Computed values

crystal  space group  case  theory  result
ZrTa₂MoSi₂  Cm, No. 8  -  DFT (PBEsol)  density of states within about 0.2 eV of the Fermi level 0.611 states/eV per atom; shear modulus (Hill average) 111.6 GPa; Young's modulus (Hill average) 283.3 GPa; Drude plasma energy (mean over directions) 2.778 eV; resistivity times mean free path, ρλ (mean over directions) 21.85 10⁻¹⁶ Ω m²; Poisson's ratio (Hill average) 0.269
VWRhNi  Pmmm  on the lattice of VWRhPt  r2SCAN meta-GGA  density of states within about 0.2 eV of the Fermi level 0.708 states/eV per atom; mean Fermi velocity 4.166 10⁵ m/s; largest spin moment on one atom 0.054 μB
WAlN₂  P3m1, No. 156  -  HISS+SOC  density of states within about 0.2 eV of the Fermi level 0.447 states/eV per atom; mean Fermi velocity 2.724 10⁵ m/s
ζ-V₄C₃  -  -  DFT (PBEsol)  density of states within about 0.2 eV of the Fermi level 0.460 states/eV per atom; energy relative to the Cmmm structure 8.88 meV/atom